Calculated properties

| Compound | Space group | Functional | Result |
|---|---|---|---|
| monoclinic Rb2VI4Cl2 | C2/m | r2SCAN+U+rVV10 | average vanadium spin moment with its induced spin polarisation included 1 μB |
| CsAgNiF5 | Imma | r2SCAN+U | average silver spin moment with its induced spin polarisation included 1 μB; average nickel spin moment with its induced spin polarisation included 2 μB |
| tetragonal Zr2Co | I4/mcm | DFT (r2SCAN) | average cobalt spin moment with its induced spin polarisation included 0.64 μB |
| cubic LaCo3Cr4O12 | Im-3 | r2SCAN+U | average cobalt spin moment with its induced spin polarisation included 2 μB; average chromium spin moment with its induced spin polarisation included 3 μB |